{"compound": "gaseous Sn3(Me)6S3 in the saturated vapor over solid Sn3(Me)6S3", "system": "crystal of discrete molecules, P43212, 4 f.u. per primitive cell", "method": "PBE0-D4//rev-vdW-DF2", "remark": "the same calculation in rev-vdW-DF2 missed its lab check on differences between like compounds; melting and decomposition are ignored; this method overstates metal-organics' vapor pressures, on average over tenfold", "mol. frac. at temp. where VP is 1 Torr": 1}
{"compound": "gaseous MgC4H10O in the saturated vapor over solid Mg4(OiPr)4(Me)4", "system": "molecular crystal, space group P2/c, 2 formula units per primitive cell", "method": "rev-vdW-DF2", "remark": "this method missed its lab check on differences between like compounds; melting and decomposition are ignored; this method overstates metal-organics' vapor pressures, on average over tenfold; this functional's sublimation energies depend on the pseudopotentials", "mol. frac. at temp. where VP is 1 Torr": 2.1e-12}
{"compound": "gaseous VF5 in the saturated vapor over solid VF5", "system": "chain structure, space group Pnma, 8 formula units per primitive cell", "method": "r²SCAN+rVV10//rev-vdW-DF2", "remark": "the same calculation in rev-vdW-DF2 missed its lab check on differences between like compounds; melting and decomposition are ignored", "mol. frac. at temp. where VP is 1 Torr": 1}
{"compound": "gaseous BaC18H38N8 in the saturated vapor over solid Ba2(C9H19N4)4 (C9H19N4 has SMILES CC(=CC(C)=NN(C)C)[N-]N(C)C)", "system": "molecular solid, P1̄, 1 f.u. per primitive cell", "method": "rev-vdW-DF2", "remark": "this method missed its lab check on differences between like compounds; melting and decomposition are ignored; this method overstates metal-organics' vapor pressures, on average over tenfold; a very soft mode may overstate the entropy and pressure; this functional's sublimation energies depend on the pseudopotentials", "mol. frac. at temp. where VP is 1 Torr": 1}